BEEF-vdW gives ScFeCo2Sb2(100) surface (Pmn21, orthorhombic) (8.3 Å film) a WF of 4.3 eV.
OFR2 predicts that a (101) slab of MgSc4Ag (about 13 Å thick) has a WF of 3.2 eV.
HSE06 predicts that ordered W0.5Mo0.5Ge2(010) surface (Cmmm, orthorhombic) (16.4 Å film) has a WF of 4.5 eV.
mBEEF gives TiTaMo2(110) surface (P4mm, tetragonal) (8.9 Å film) a WF of 4.5 eV.
PBEsol gives CaPd2NiGa4(10-10) surface (R-3m, rhombohedral) (6.0 Å film) a WF of 4.2 eV.
r2SCAN+D3(BJ)-ATM gives the (100) surface of Ag3Cu (P4/nmm) (7.1 Å film) a WF of 4.2 eV.
PBEsol predicts that ScNi2Zn(110) surface (P4/mmm, tetragonal) (8.8 Å film) has a WF of 4.0 eV.
HSE06 predicts that Ni6Ga8Al(0001) surface (R-3, rhombohedral) (9.7 Å film) has a WF of 4.3 eV.
HSE06 predicts that the (001) surface of Ir2Ni (Pnma) (3.9 Å film) has a WF of 4.6 eV.
r2SCAN+SOC predicts that the (110) surface of YSc2Pd3 (P4/mmm) (9.4 Å film) has a WF of 3.4 eV.
HISS gives a (110) film of Ta3W (about 9 Å thick, with V for the outermost W) a WF of 4.9 eV.
BEEF-vdW gives CoNiAl6(11-20) surface (R3m, rhombohedral) (6.9 Å film) a WF of 4.3 eV.